Relaxed structures from a DFT study of these cases:
- N on Si's site with added H near the interface of SiO2 on Si0.75Ge0.25(001) strained to Si
- N on Si's site near the interface of SiO2 on Si0.75Ge0.25(001) strained to Si

They can include metastable forms and reference structures, such as a clean host or a free molecule. Learned potentials proposed many of the starting structures, and made any amorphous part.

A periodic cell (Ge20H7NO69Si112, charge +2), relaxed in r2SCAN:
209
Lattice="10.8886 0 0 0 10.8886 0 0.5327 0.1803 30.2467" pbc="T T T"
O 2.808 8.213 0.159
O 8.328 2.724 0.257
Si 4.395 4.122 0.613
Si 1.649 7.115 0.577
Si 3.938 9.331 0.611
Si 1.278 1.278 0.68
Si 7.248 1.576 0.741
Si 7.444 7.384 0.743
Si 9.135 9.111 0.725
Si 9.45 3.793 0.825
Si 2.81 5.428 1.842
Si 5.58 8.214 1.937
Si 2.827 0.056 1.961
Si 5.675 2.782 2.047
Si 8.318 5.541 1.965
Si 0.085 8.219 1.965
Si 8.291 10.86 2.089
Si 0.059 2.616 2.165
Si 4.196 6.794 3.244
Si 4.208 1.422 3.315
Si 1.498 4.087 3.307
Si 1.465 9.572 3.324
Si 6.993 4.168 3.38
Si 9.686 6.832 3.377
Si 6.844 9.57 3.397
Si 9.61 1.3 3.497
Si 2.872 2.781 4.717
Ge 5.532 5.472 4.739
Si 2.864 8.19 4.653
Si 8.283 8.218 4.729
Ge 5.503 0.044 4.787
Si 8.307 2.778 4.778
Ge 0.134 5.43 4.753
Ge 0.12 10.841 4.834
Ge 1.509 1.412 6.145
Si 4.195 4.106 6.149
Ge 1.526 6.851 6.12
Si 4.144 9.525 6.13
Ge 6.924 1.434 6.165
Si 9.659 4.085 6.171
Ge 6.922 6.867 6.153
Si 9.598 9.524 6.194
Si 2.867 5.47 7.543
Si 8.298 5.457 7.523
Si 5.511 8.223 7.547
Si 10.996 8.181 7.522
Si 2.84 10.894 7.539
Si 8.285 0.054 7.571
Si 5.552 2.784 7.556
Si 11.011 2.751 7.564
Si 4.18 1.411 8.866
Si 1.528 4.08 8.89
Si 6.948 4.118 8.904
Si 9.643 6.827 8.87
Si 4.16 6.864 8.935
Si 1.456 9.539 8.879
Si 6.896 9.576 8.883
Si 9.622 1.446 8.952
Ge 11.017 5.43 10.246
Si 8.273 8.2 10.203
Ge 5.518 0.062 10.279
Si 2.893 2.756 10.296
Ge 5.557 5.465 10.287
Si 2.771 8.219 10.321
Ge 10.988 10.898 10.285
Si 8.309 2.856 10.37
Si 9.596 9.496 11.615
Ge 1.523 1.383 11.68
Ge 6.891 1.468 11.704
Si 4.236 4.095 11.71
Ge 6.973 6.848 11.672
Si 4.129 9.592 11.655
Si 9.696 4.213 11.786
Ge 1.437 6.781 11.751
Si 5.509 8.233 12.94
Si 8.23 10.853 12.96
Si 11.055 2.751 13.056
Si 2.913 5.432 13.101
Si 10.713 8.017 13.063
Si 2.819 10.877 13.136
Si 5.614 2.871 13.19
Si 8.489 5.764 13.188
N 9.358 7.189 13.995
Si 9.626 1.307 14.237
Si 1.365 9.315 14.319
Si 6.823 9.532 14.336
Si 1.571 4.049 14.434
Si 4.275 6.897 14.384
Si 4.194 1.442 14.539
Si 7.156 4.251 14.532
Si 8.587 8.257 15.182
Si 10.979 10.79 15.53
Si 2.795 8.11 15.744
Si 8.446 2.647 15.751
Ge 5.803 5.743 15.837
Ge 0.29 5.322 15.927
Ge 5.576 10.911 15.881
Si 3.06 2.967 15.996
O 1.155 0.905 16.253
H 8.12 7.516 16.637
Si 9.536 9.676 16.922
Si 7.341 1.074 17.11
Si 10.15 3.551 17.078
Si 4.3 4.561 17.123
Si 3.965 9.608 17.075
Si 1.91 6.492 17.218
O 8.329 10.669 17.44
Si 0.887 1.938 17.482
O 2.394 2.565 17.493
Ge 6.873 7.025 17.662
O 3.179 5.592 17.753
H 3.062 10.533 17.814
O 9.978 8.753 18.184
O 5.175 3.869 18.303
O 6.929 1.871 18.475
H 9.726 3.864 18.451
O 1.177 7.141 18.515
Si 5.352 8.622 18.632
O 0.367 1.083 18.752
Si 6.422 3.267 19.135
Si 10.647 7.597 19.129
O 7.647 4.341 19.215
O 9.629 6.321 19.175
Si 8.085 5.887 19.475
O 5.934 9.904 19.465
O 4.785 7.546 19.734
Si 10.955 1.214 20.347
O 5.892 2.992 20.612
O 10.956 8.184 20.59
O 9.361 1.183 20.698
O 0.723 2.605 20.799
O 7.845 6.239 21.036
Si 5.65 10.413 20.994
O 0.717 10.771 21.007
O 4.607 0.747 21.081
O 3.295 2.993 21.204
Si 4.596 7.641 21.36
Si 4.718 2.313 21.491
O 1.611 4.97 21.594
Si 10.911 9.437 21.617
O 7.049 10.942 21.567
Si 1.806 3.351 21.741
O 3.067 7.257 21.702
Si 8.606 0.294 21.847
O 5.005 9.153 21.789
O 9.342 9.742 21.889
O 5.553 6.601 22.123
Si 7.035 6.058 22.444
Si 2.353 6.061 22.535
O 7.001 4.505 22.898
O 5.197 2.518 23.022
O 0.776 9.102 22.989
O 1.518 2.801 23.228
O 8.745 1.031 23.267
O 3.498 5.235 23.325
O 7.662 6.952 23.634
O 1.362 6.663 23.651
Si 6.195 3.475 23.87
H 1.943 3.204 23.993
Si 0.657 8.016 24.177
O 10.011 7.684 24.462
Si 8.1 1.205 24.735
O 7.183 2.537 24.731
O 5.333 4.359 24.915
Si 3.915 5.12 24.874
Si 8.574 7.195 24.952
O 7.224 10.77 25.116
O 2.73 4.216 25.523
O 4.04 6.58 25.541
O 1.331 8.585 25.513
O 9.327 1.427 25.762
O 8.704 5.786 25.755
O 7.975 8.351 25.926
O 5.452 8.827 25.929
H 2.787 10.593 26.031
Si 6.899 9.547 26.137
O 0.747 2.706 26.381
Si 4.543 7.671 26.63
Si 2.129 9.431 26.636
Si 2.026 3.583 26.83
Si 10.154 2.24 26.877
O 9.347 3.603 27.244
Si 8.957 5.181 27.233
O 3.252 8.419 27.266
O 3.107 2.634 27.564
O 6.927 10.2 27.632
O 5.28 4.169 27.655
O 5.397 6.85 27.75
O 1.629 4.801 27.809
O 1.093 9.957 27.773
O 10.17 6.038 27.923
O 5.364 1.464 27.968
O 10.363 1.204 28.117
O 7.599 5.367 28.084
Si 4.557 2.836 28.238
Si 6.012 5.464 28.322
Si 6.156 0.249 28.696
Si 0.577 5.553 28.768
Si 11.026 10.769 28.787
O 9.907 9.754 29.401
O 1.372 6.763 29.497
O 5.111 10.211 29.528
H 7.687 7.33 29.557
O 7.222 0.952 29.689
O 4.402 3.13 29.834
H 2.322 2.401 29.931
O 10.926 4.487 29.855
O 5.745 5.392 29.934
O 0.956 0.323 30.114

A periodic cell (Ge20H7NO69Si112, charge +2), relaxed in r2SCAN:
209
Lattice="10.8886 0 0 0 10.8886 0 0.5327 0.1803 30.2467" pbc="T T T"
O 2.799 8.216 0.169
O 8.316 2.726 0.261
Si 4.389 4.117 0.606
Si 1.64 7.114 0.58
Si 3.931 9.334 0.617
Si 1.27 1.286 0.686
Si 7.238 1.574 0.742
Si 7.432 7.391 0.749
Si 9.126 9.116 0.729
Si 9.436 3.799 0.824
Si 2.802 5.426 1.841
Si 5.568 8.217 1.949
Si 2.816 0.06 1.967
Si 5.662 2.779 2.049
Si 8.305 5.545 1.97
Si 0.074 8.219 1.969
Si 8.278 10.862 2.096
Si 0.043 2.622 2.168
Si 4.193 1.426 3.326
Si 1.483 4.093 3.313
Si 4.18 6.795 3.251
Si 1.451 9.576 3.33
Si 6.977 4.171 3.382
Si 9.67 6.837 3.386
Si 6.83 9.576 3.408
Si 9.593 1.307 3.504
Si 2.853 2.786 4.725
Ge 5.516 5.473 4.744
Si 2.847 8.193 4.661
Si 8.267 8.224 4.739
Ge 5.485 0.046 4.8
Si 8.287 2.783 4.784
Ge 0.118 5.435 4.762
Ge 0.102 10.846 4.838
Ge 1.507 6.858 6.135
Si 4.123 9.528 6.145
Ge 1.486 1.418 6.155
Ge 6.903 1.443 6.178
Si 4.176 4.111 6.158
Si 9.636 4.091 6.181
Ge 6.899 6.874 6.16
Si 9.581 9.533 6.208
Si 8.274 5.465 7.529
Si 10.977 8.191 7.538
Si 2.813 10.898 7.548
Si 8.264 0.064 7.582
Si 5.525 2.788 7.57
Si 10.983 2.755 7.574
Si 2.852 5.476 7.552
Si 5.489 8.223 7.563
Si 4.151 1.411 8.881
Si 1.51 4.083 8.89
Si 6.922 4.129 8.914
Si 9.616 6.835 8.88
Si 1.435 9.549 8.905
Si 6.874 9.583 8.894
Si 9.597 1.455 8.974
Si 4.135 6.867 8.963
Ge 11.016 5.452 10.238
Si 8.259 8.22 10.216
Si 2.853 2.752 10.306
Ge 5.528 5.456 10.311
Ge 5.485 10.946 10.29
Ge 10.956 10.902 10.309
Si 8.27 2.871 10.382
Si 2.75 8.231 10.351
Ge 1.483 1.39 11.712
Ge 6.861 1.463 11.708
Si 4.175 4.1 11.726
Ge 6.907 6.9 11.685
Si 9.559 9.514 11.655
Si 4.11 9.597 11.697
Si 9.706 4.217 11.77
Ge 1.382 6.816 11.78
Si 8.626 5.977 13.04
Si 5.495 8.271 13.018
Si 8.174 10.86 12.983
Si 11.007 2.754 13.094
Si 2.857 5.448 13.109
Si 10.672 8.062 13.14
Si 5.488 2.777 13.177
Si 2.766 10.862 13.164
H 7.942 4.847 14
N 9.352 7.204 14.093
Si 9.583 1.286 14.261
Si 4.249 6.87 14.391
Si 1.343 9.318 14.375
Si 6.866 9.531 14.413
Si 1.522 4.068 14.451
Si 4.125 1.392 14.586
Si 6.824 3.97 14.781
Si 8.442 8.12 15.461
Si 10.906 10.753 15.586
Si 8.398 2.55 15.833
Si 2.786 8.087 15.763
Ge 5.752 5.772 15.91
Ge 5.543 10.884 15.925
Si 3.013 2.973 16.001
Ge 11.156 5.294 16.003
O 1.099 0.893 16.26
Si 9.479 9.618 16.997
Si 10.085 3.532 17.126
Si 3.977 9.537 17.121
Si 7.296 1.01 17.212
Si 4.246 4.558 17.155
Si 1.891 6.505 17.263
Ge 7.143 7.165 17.394
Si 0.849 1.923 17.49
O 2.347 2.565 17.491
O 8.301 10.639 17.545
O 3.117 5.56 17.805
H 3.075 10.43 17.902
O 5.107 3.787 18.286
O 10.011 8.799 18.302
O 6.913 1.868 18.545
H 9.701 3.832 18.513
O 1.195 7.177 18.558
Si 5.48 8.532 18.565
O 0.348 1.072 18.762
Si 6.4 3.301 19.125
O 7.587 4.412 19.083
O 9.669 6.313 19.209
Si 10.665 7.605 19.2
Si 8.078 5.949 19.365
O 5.997 9.864 19.389
O 4.953 7.465 19.7
Si 10.961 1.205 20.361
O 5.904 3.1 20.625
O 9.369 1.179 20.71
O 10.993 8.152 20.674
O 0.737 2.597 20.797
O 7.774 6.252 20.935
Si 5.674 10.411 20.899
O 4.679 0.79 20.96
O 0.73 10.764 21.013
O 3.308 2.979 21.21
Si 4.644 7.635 21.303
Si 4.751 2.332 21.464
O 7.063 10.903 21.528
O 1.626 4.964 21.576
O 3.11 7.222 21.599
Si 1.818 3.346 21.738
O 4.962 9.182 21.683
Si 10.931 9.441 21.654
Si 8.607 0.279 21.844
O 9.358 9.737 21.906
O 5.58 6.673 22.184
Si 7.063 6.079 22.398
Si 2.386 6.069 22.485
O 7.008 4.529 22.876
O 5.235 2.501 22.999
O 0.789 9.156 23.041
O 1.522 2.808 23.228
O 8.72 1.025 23.26
O 3.516 5.247 23.302
O 1.412 6.705 23.597
O 7.779 6.948 23.559
Si 6.212 3.49 23.846
H 1.94 3.22 23.991
Si 0.707 8.028 24.192
O 10.078 7.662 24.521
Si 8.095 1.218 24.731
O 7.202 2.566 24.723
O 5.334 4.357 24.893
Si 3.922 5.129 24.855
Si 8.61 7.194 24.928
O 7.208 10.795 25.129
O 2.731 4.233 25.511
O 4.047 6.581 25.54
O 1.405 8.572 25.524
O 9.335 1.429 25.748
O 8.685 5.789 25.75
O 7.982 8.362 25.872
O 5.46 8.823 25.925
Si 6.904 9.548 26.126
H 2.82 10.6 26.085
O 0.759 2.709 26.369
Si 4.56 7.663 26.632
Si 2.163 9.425 26.666
Si 2.037 3.587 26.818
Si 10.166 2.239 26.862
O 9.358 3.602 27.231
Si 8.964 5.179 27.221
O 3.284 8.412 27.299
O 3.123 2.636 27.543
O 5.308 4.154 27.649
O 6.933 10.18 27.634
O 5.423 6.836 27.74
O 1.639 4.791 27.818
O 1.101 9.935 27.789
O 10.184 6.036 27.899
O 5.368 1.449 27.965
O 10.377 1.198 28.099
O 7.62 5.358 28.099
Si 4.569 2.827 28.227
Si 6.031 5.452 28.32
Si 6.16 0.235 28.695
Si 0.579 5.55 28.762
Si 11.031 10.767 28.785
O 9.905 9.763 29.407
O 1.369 6.76 29.498
O 5.114 10.205 29.535
H 7.668 7.341 29.565
O 7.223 0.944 29.69
O 4.402 3.125 29.823
H 2.319 2.415 29.944
O 10.909 4.495 29.852
O 5.746 5.384 29.931
O 0.956 0.332 30.113

A periodic cell (Ge20H7NO69Si112), relaxed in r2SCAN:
209
Lattice="10.8886 0 0 0 10.8886 0 0.5327 0.1803 30.2467" pbc="T T T"
O 2.805 8.218 0.153
O 8.319 2.732 0.251
Si 4.394 4.128 0.639
Si 1.649 7.12 0.596
Si 3.933 9.336 0.627
Si 1.279 1.295 0.702
Si 7.244 1.583 0.762
Si 9.436 3.799 0.842
Si 7.446 7.4 0.762
Si 9.14 9.121 0.751
Si 2.804 5.433 1.847
Si 5.574 8.224 1.945
Si 2.826 0.064 1.967
Si 8.317 5.55 1.972
Si 0.089 8.224 1.972
Si 5.678 2.79 2.056
Si 8.286 10.871 2.097
Si 0.042 2.622 2.175
Si 4.207 1.43 3.329
Si 1.491 4.092 3.32
Si 4.195 6.798 3.259
Si 1.464 9.58 3.34
Si 6.994 4.178 3.397
Si 9.686 6.839 3.388
Si 6.841 9.578 3.41
Si 9.605 1.303 3.521
Si 2.87 2.789 4.718
Ge 5.529 5.475 4.744
Si 2.862 8.198 4.652
Si 8.28 8.226 4.728
Ge 5.502 0.051 4.792
Si 8.308 2.788 4.78
Ge 0.131 5.439 4.759
Ge 0.12 10.848 4.841
Ge 1.524 6.865 6.129
Si 4.141 9.53 6.138
Ge 1.511 1.421 6.157
Ge 6.921 1.448 6.173
Si 4.189 4.112 6.161
Si 9.656 4.094 6.183
Ge 6.923 6.873 6.16
Si 9.595 9.529 6.203
Si 2.862 5.48 7.54
Si 8.293 5.463 7.527
Si 5.512 8.23 7.543
Si 10.988 8.192 7.525
Si 2.841 10.901 7.539
Si 8.286 0.067 7.564
Si 5.547 2.79 7.557
Si 11.014 2.764 7.56
Si 4.184 1.414 8.877
Si 9.625 1.461 8.949
Si 1.531 4.087 8.897
Si 6.939 4.123 8.915
Si 9.645 6.828 8.878
Si 4.157 6.871 8.935
Si 1.453 9.551 8.886
Si 6.899 9.585 8.879
Ge 11.018 5.43 10.244
Si 8.274 8.213 10.191
Ge 5.524 0.064 10.28
Si 2.896 2.762 10.298
Ge 5.538 5.465 10.286
Si 2.771 8.224 10.312
Ge 10.995 10.929 10.282
Si 8.312 2.861 10.365
Si 9.596 9.525 11.592
Ge 1.516 1.418 11.703
Ge 6.897 1.474 11.71
Si 4.224 4.101 11.731
Ge 1.442 6.783 11.749
Ge 6.948 6.87 11.65
Si 4.118 9.606 11.652
Si 9.692 4.221 11.792
Si 5.492 8.243 12.928
Si 10.716 8.039 13.014
Si 8.246 10.862 12.965
Si 11.068 2.803 13.089
Si 2.882 5.418 13.126
Si 8.469 5.787 13.146
Si 2.813 10.887 13.134
Si 5.62 2.873 13.193
N 9.303 7.257 13.873
Si 9.643 1.324 14.241
Si 1.37 9.307 14.307
Si 6.825 9.522 14.325
Si 4.261 6.903 14.373
Si 4.208 1.435 14.546
Si 1.528 4.108 14.545
Si 7.179 4.258 14.524
Si 8.589 8.243 15.14
Si 10.988 10.78 15.519
Si 8.482 2.664 15.765
Ge 5.799 5.738 15.811
Si 2.76 8.07 15.751
Ge 10.988 5.499 15.872
Ge 5.587 10.891 15.876
Si 3.06 2.951 15.971
O 1.186 0.838 16.282
H 8.113 7.551 16.671
Si 9.537 9.651 16.889
Si 10.23 3.576 17.049
Si 7.363 1.066 17.09
Si 4.301 4.541 17.093
Si 3.961 9.576 17.053
Si 1.856 6.387 17.188
O 8.347 10.658 17.437
Si 0.904 1.926 17.463
O 2.421 2.535 17.486
Ge 6.877 7.013 17.639
O 3.183 5.561 17.741
H 3.09 10.504 17.827
O 9.999 8.737 18.159
O 5.197 3.867 18.279
H 9.773 3.813 18.434
O 6.936 1.847 18.47
O 1.196 7.092 18.522
Si 5.347 8.588 18.611
O 0.406 1.085 18.764
Si 6.434 3.253 19.108
Si 10.663 7.572 19.095
O 7.663 4.319 19.223
O 9.628 6.312 19.185
Si 8.081 5.878 19.447
O 5.933 9.87 19.46
O 4.768 7.536 19.741
Si 10.96 1.203 20.339
O 5.889 2.985 20.59
O 10.961 8.174 20.565
O 9.361 1.162 20.687
O 0.704 2.588 20.848
O 7.832 6.231 21.02
Si 5.648 10.394 20.974
O 0.713 10.762 21.018
O 4.609 0.735 21.067
O 3.291 2.975 21.203
Si 4.591 7.637 21.357
Si 4.722 2.302 21.466
O 1.612 4.955 21.611
Si 10.906 9.415 21.592
O 7.044 10.926 21.562
O 3.064 7.253 21.724
Si 8.604 0.272 21.828
Si 1.808 3.334 21.754
O 4.998 9.149 21.794
O 9.336 9.718 21.877
O 5.546 6.602 22.134
Si 7.034 6.056 22.426
Si 2.352 6.051 22.544
O 7 4.503 22.892
O 5.2 2.509 23.002
O 0.764 9.077 22.973
O 8.747 1.004 23.255
O 1.549 2.796 23.254
O 3.498 5.225 23.335
O 7.667 6.942 23.626
O 1.359 6.647 23.665
Si 6.196 3.466 23.852
H 1.978 3.217 24.006
Si 0.653 8.008 24.172
O 10.009 7.676 24.476
Si 8.108 1.197 24.721
O 7.188 2.527 24.709
O 5.335 4.337 24.91
Si 3.925 5.113 24.88
Si 8.566 7.189 24.95
O 7.231 10.769 25.123
O 2.737 4.224 25.543
O 4.066 6.577 25.536
O 1.334 8.592 25.498
O 9.339 1.435 25.741
O 8.694 5.783 25.759
O 7.966 8.347 25.922
O 5.448 8.836 25.943
H 2.796 10.584 26.045
Si 6.899 9.55 26.149
O 0.752 2.714 26.391
Si 4.547 7.667 26.636
Si 2.124 9.424 26.639
Si 2.03 3.588 26.849
Si 10.156 2.239 26.874
O 9.34 3.6 27.234
Si 8.958 5.179 27.238
O 3.242 8.4 27.259
O 3.113 2.635 27.573
O 6.93 10.205 27.64
O 5.283 4.171 27.658
O 1.633 4.804 27.827
O 5.403 6.848 27.753
O 1.081 9.95 27.765
O 10.178 6.032 27.913
O 5.367 1.465 27.97
O 10.357 1.194 28.101
O 7.6 5.366 28.089
Si 4.564 2.837 28.253
Si 6.014 5.463 28.338
Si 6.156 0.251 28.714
Si 0.575 5.555 28.787
Si 11.029 10.771 28.794
O 9.916 9.764 29.417
O 1.366 6.768 29.507
O 5.106 10.21 29.529
H 7.695 7.349 29.573
O 7.22 0.959 29.698
O 4.414 3.134 29.841
O 10.909 4.486 29.855
O 5.743 5.393 29.941
H 2.325 2.436 29.969
O 0.984 0.348 30.089

A periodic cell (Ge20H7NO69Si112), relaxed in HSE06:
209
Lattice="10.8886 0 0 0 10.8886 0 0.5327 0.1803 30.2467" pbc="T T T"
O 2.796 8.207 0.189
O 8.298 2.729 0.283
Si 4.388 4.126 0.644
Si 1.641 7.106 0.618
Si 1.271 1.288 0.726
Si 3.924 9.325 0.652
Si 7.228 1.574 0.779
Si 7.439 7.4 0.796
Si 9.136 9.125 0.77
Si 9.419 3.796 0.86
Si 2.799 5.427 1.867
Si 2.804 0.046 1.992
Si 8.299 5.544 1.999
Si 0.073 8.209 1.991
Si 5.561 8.217 1.974
Si 5.654 2.778 2.069
Si 8.268 10.866 2.116
Si 10.912 2.615 2.19
Si 4.18 1.425 3.348
Si 1.473 4.086 3.334
Si 4.174 6.794 3.283
Si 6.967 4.17 3.413
Si 9.662 6.835 3.412
Si 1.441 9.566 3.363
Si 6.822 9.575 3.431
Si 9.581 1.302 3.539
Si 2.842 2.782 4.737
Si 2.835 8.189 4.675
Si 8.253 8.223 4.748
Ge 5.473 0.045 4.812
Si 8.279 2.782 4.797
Ge 0.107 5.429 4.777
Ge 5.501 5.466 4.764
Ge 0.089 10.839 4.857
Ge 1.476 1.417 6.175
Ge 6.891 1.445 6.194
Si 4.155 4.107 6.183
Si 9.621 4.087 6.203
Ge 1.493 6.858 6.153
Ge 6.885 6.874 6.179
Si 4.106 9.526 6.16
Si 9.562 9.525 6.226
Si 8.257 5.464 7.538
Si 10.953 8.185 7.546
Si 8.249 0.059 7.587
Si 5.511 2.787 7.575
Si 10.971 2.752 7.583
Si 2.826 5.472 7.565
Si 5.466 8.224 7.568
Si 2.801 10.895 7.558
Si 4.144 1.407 8.889
Si 1.487 4.08 8.914
Si 6.902 4.129 8.923
Si 9.602 6.825 8.895
Si 1.414 9.545 8.908
Si 6.857 9.577 8.899
Si 9.581 1.45 8.98
Si 4.105 6.87 8.967
Si 8.228 8.204 10.211
Si 2.85 2.752 10.305
Ge 10.97 5.425 10.261
Ge 5.501 5.467 10.303
Ge 5.479 10.945 10.295
Ge 10.941 10.899 10.313
Si 8.263 2.869 10.374
Si 2.712 8.221 10.352
Si 9.52 9.512 11.64
Ge 1.474 1.398 11.709
Ge 6.847 1.485 11.71
Si 4.165 4.105 11.731
Ge 6.901 6.875 11.681
Si 4.078 9.599 11.68
Si 9.63 4.234 11.811
Ge 1.332 6.806 11.793
Si 5.469 8.267 12.971
Si 8.178 10.883 12.974
Si 10.998 2.78 13.069
Si 2.838 5.456 13.11
Si 10.566 8.018 13.117
Si 5.554 2.868 13.186
Si 8.405 5.794 13.196
Si 2.76 10.869 13.155
N 9.213 7.204 14.034
Si 9.616 1.298 14.251
Si 1.303 9.282 14.32
Si 4.245 6.884 14.379
Si 6.831 9.541 14.363
Si 4.172 1.418 14.549
Si 1.542 4.038 14.463
Si 7.094 4.243 14.515
Si 8.387 8.126 15.393
Si 10.929 10.736 15.549
H 10.229 6.223 15.623
Si 8.404 2.638 15.725
Si 2.761 8.083 15.738
Ge 5.785 5.749 15.834
Ge 5.548 10.891 15.884
Si 3.04 2.951 15.955
Ge 0.341 5.197 16.13
O 1.165 0.764 16.305
Si 9.461 9.611 16.908
Si 7.325 1.06 17.102
Si 10.113 3.407 17.13
Si 4.288 4.546 17.09
Si 3.977 9.54 17.081
Si 1.943 6.471 17.268
O 2.364 2.548 17.448
Ge 7.116 7.167 17.354
Si 0.894 1.851 17.475
O 8.327 10.684 17.454
O 3.209 5.578 17.788
H 3.104 10.425 17.898
O 5.145 3.793 18.243
O 10.013 8.786 18.213
O 6.961 1.888 18.468
H 9.704 3.68 18.52
O 1.224 7.18 18.542
Si 5.476 8.531 18.526
O 0.464 1.05 18.81
Si 6.436 3.303 19.063
O 7.616 4.421 19.072
Si 10.677 7.618 19.129
O 9.683 6.327 19.178
Si 8.09 5.967 19.32
O 5.994 9.856 19.37
O 4.941 7.49 19.693
Si 11.005 1.206 20.376
O 5.932 3.076 20.565
O 10.992 8.189 20.604
O 9.407 1.177 20.708
O 4.691 0.785 20.948
O 0.749 2.6 20.853
O 7.804 6.255 20.911
Si 5.688 10.41 20.866
O 0.751 10.776 21.07
O 3.335 2.984 21.19
Si 4.666 7.652 21.289
Si 4.782 2.333 21.415
O 7.079 10.912 21.488
O 1.662 4.963 21.606
O 3.141 7.229 21.629
Si 10.93 9.434 21.625
O 4.986 9.194 21.682
Si 8.621 0.273 21.814
Si 1.859 3.345 21.751
O 9.358 9.726 21.877
O 5.617 6.697 22.166
Si 7.095 6.093 22.367
Si 2.418 6.075 22.503
O 7.015 4.549 22.864
O 5.264 2.513 22.951
O 0.766 9.114 23.015
O 8.725 0.987 23.248
O 1.606 2.806 23.248
O 3.544 5.257 23.326
O 7.814 6.941 23.549
O 1.436 6.699 23.615
Si 6.226 3.492 23.814
H 2.011 3.241 24.003
Si 0.713 8.019 24.189
O 10.098 7.64 24.554
Si 8.108 1.216 24.713
O 7.221 2.563 24.676
O 5.342 4.322 24.886
Si 3.947 5.119 24.873
Si 8.616 7.195 24.932
O 7.216 10.811 25.153
O 2.746 4.245 25.538
O 1.418 8.605 25.498
O 4.095 6.567 25.555
O 9.353 1.451 25.714
O 8.677 5.804 25.772
O 7.986 8.38 25.853
O 5.471 8.822 25.952
Si 6.909 9.561 26.145
H 2.834 10.606 26.118
O 0.77 2.714 26.381
Si 4.574 7.657 26.651
Si 2.163 9.425 26.672
Si 2.042 3.594 26.84
Si 10.172 2.238 26.853
O 9.361 3.601 27.215
Si 8.967 5.178 27.236
O 3.279 8.395 27.284
O 3.131 2.648 27.56
O 6.923 10.192 27.65
O 5.319 4.151 27.667
O 1.626 4.785 27.839
O 5.428 6.831 27.762
O 1.089 9.921 27.782
O 10.189 6.024 27.913
O 5.356 1.447 27.999
O 10.368 1.173 28.065
O 7.621 5.352 28.107
Si 4.572 2.834 28.259
Si 6.035 5.447 28.35
Si 6.153 0.235 28.732
Si 0.572 5.539 28.799
Si 11.035 10.766 28.791
O 9.924 9.772 29.44
O 1.37 6.74 29.531
H 7.684 7.341 29.61
O 5.113 10.196 29.562
O 7.213 0.948 29.715
O 4.399 3.147 29.84
O 10.885 4.487 29.872
O 5.75 5.38 29.95
H 2.357 2.439 30.027
O 0.986 0.371 30.074
